First-principles data

r2SCAN shifted to the HSE06 gap gives ordered Mg0.25Zn0.75Se [I-42m, No. 121] a computed E_onset − E_g of 0.02 eV, an absorption threshold for vertical transitions at α = 10 μm⁻¹ of 3.89 eV, an α_direct at λ = 589 nm of 0.00 per μm and an ideal solar cell efficiency for a 0.5 μm thick absorber with direct absorption only of 8.4 %.
DFT-r2SCAN gives Ir2 La5 Sn1 [I4/mcm, No. 140] a g(E_F) of 0.89 per eV per atom.
r2SCAN+rVV10 predicts that Bi2 F12 Zn1 [P-1, No. 2] has an elastic shear modulus of 18.6 GPa, a tensile modulus of 45.8 GPa, a Poisson coefficient of 0.23, a density of 5.93 g cm⁻³, an incompressibility K of 28.1 GPa and a universal anisotropy index (5G_V/G_R + K_V/K_R − 6) of 0.52.
DFT-r2SCAN predicts that cobalt phosphosulfide [Pbca, No. 61] has a K/G of 1.18, a longitudinal sound velocity of 8.03 km/s, a shear wave velocity of 5.07 km/s, an average sound velocity of 5.57 km/s, a T_Debye of 700 K and an amorphous limit of the lattice thermal conductivity of 1.8 W/m-K.
r2SCAN+rVV10 gives Hg2ReO5 [P-1] a mean Bader basin volume V_Bader of Hg of 22.2 Å^3, a mean Bader basin volume V_Bader of Re of 11.7 Å^3 and a mean Bader basin volume V_Bader of O of 16.2 Å^3.
DFT-r2SCAN gives Ga7 La2 Ni1 [I41md, No. 109] a (ρλ)_max (worst transport axis) of 28.3 ×10⁻¹⁶ Ω m².
r2SCAN+rVV10 gives At4 Ca1 Li2 [C2/m, No. 12] a Li–At nearest-neighbor distance of 2.92 Å and a Ca–At nearest-neighbor distance of 3.19 Å.
DFT-r2SCAN predicts that Cs1 Cu4 Se3 [P4/mmm, No. 123] has a R at λ = 450 nm of 21 %, a R at λ = 550 nm of 23 %, a R at λ = 633 nm of 17 % and a R at λ = 650 nm of 17 %.
DFT-r2SCAN gives Ca2IrZn [Amm2] a wavelength of the reflectance dip of 420 nm and a reflectance at the dip minimum of 44 %.
r2SCAN+rVV10 gives selenium disulfide [C2, No. 5] a mean Bader basin volume V_Bader of Se of 27.2 Å^3 and a mean Bader basin volume V_Bader of S of 24.4 Å^3.
r2SCAN+U shifted to the HSE06 gap gives Fe1 Mg1 O8 Se2 [I-4m2, No. 119] a n(0) of 1.84, a high-frequency relative permittivity of 3.40, a real refractive index (589 nm) of 1.87, a long-wavelength birefringence of 0.131, a birefringence at 589 nm of 0.138 and an absorption threshold for vertical transitions at α = 1 μm⁻¹ of 4.83 eV.
r2SCAN+rVV10 gives In4 Mn1 S8 Zn1 [Cm, No. 8] an elastic stiffness C46 of 2.4 GPa.
r2SCAN+rVV10 shifted to the HSE06 gap predicts that Cs2YScSe4 [P-3m1] has a computed E_onset − E_g of 0.78 eV, an absorption threshold for vertical transitions at α = 10 μm⁻¹ of 3.35 eV, an α_direct at λ = 589 nm of 0.00 per μm and an ideal solar cell efficiency for a 0.5 μm thick absorber with direct absorption only of 1.9 %.
DFT-r2SCAN gives Ni6 Sc5 Ti1 [Immm, No. 71] a R at λ = 450 nm of 39 %, a R at λ = 550 nm of 35 %, a R at λ = 633 nm of 41 % and a R at λ = 650 nm of 42 %.
r2SCAN+U+rVV10 predicts that NaVBr4 [P-1] has an effective mass of electrons of 7.70 m0.
DFT-r2SCAN gives K2UPuO6 [Fm-3m] a saturation magnetization of 0.29 T.
r2SCAN+U shifted to the HSE06 gap gives As1 Mn1 O5 Zn1 [Pnma, No. 62] an absorption threshold for vertical transitions at α = 1 μm⁻¹ of 3.05 eV, a computed E_onset − E_g of 0.47 eV, an absorption threshold for vertical transitions at α = 10 μm⁻¹ of 3.59 eV, an α_direct at λ = 589 nm of 0.00 per μm and an ideal solar cell efficiency for a 0.5 μm thick absorber with direct absorption only of 3.7 %.
r2SCAN+U predicts that Cu3 O12 Rh4 Y1 [Im-3, No. 204] has an electric field gradient (EFG) V_zz at yttrium nuclei of 0.00 ×10²¹ V/m², an electric field gradient (EFG) V_zz at copper nuclei of -6.29 ×10²¹ V/m², a η_Q(Cu) of 0.57, a modulus of the copper nuclear quadrupole coupling e²Qq/h of 33.4 MHz, a highest NQR transition frequency for Cu of 17.6 MHz and an electric field gradient (EFG) V_zz at rhodium nuclei of 8.13 ×10²¹ V/m².
r2SCAN+rVV10 gives C9H21CuIN3 [P-1, No. 2] a ⟨q_Bader⟩(N) of -1.24 e, a ⟨q_Bader⟩(H) of 0.04 e, a ⟨q_Bader⟩(Cu) of 0.45 e, a ⟨q_Bader⟩(C) of 0.33 e and a ⟨q_Bader⟩(I) of -0.48 e.
DFT-r2SCAN gives Ge6 Ru7 Y4 [Im-3m, No. 229] a plasma frequency of 2.34 eV, an rms Fermi velocity ⟨v_F²⟩^(1/2) of 2.44 ×10⁵ m/s and a ρ_0λ product of 24.8 ×10⁻¹⁶ Ω m².
r2SCAN+rVV10 gives Cs1 Se2 Tb1 Te1 Zn1 [Cmcm, No. 63] an effective mass of electrons of 0.58 m0.
r2SCAN+rVV10 predicts that Ga1 K3 Sb2 [Ibam, No. 72] has a ⟨q_Bader⟩(K) of 0.75 e, a ⟨q_Bader⟩(Ga) of 0.26 e and a ⟨q_Bader⟩(Sb) of -1.25 e.
DFT-r2SCAN predicts that Al2 Ni2 Y1 [I4/mmm, No. 139] has a saturation magnetization of 0.045 T and a spin polarization at E_F of 0.0 %.
DFT-r2SCAN predicts that Zr3C [R-3m] has a ⟨q_Bader⟩(Zr) of 0.71 e and a ⟨q_Bader⟩(C) of -2.14 e.